Computed values

NaBe4O2NF2 (R-3m) by r²SCAN+rVV10 -> cell volume per atom 7.8 Å^3/atom
CaNbVO6 (Cm) by DFT-r2SCAN -> cell volume per atom 13.0 Å^3/atom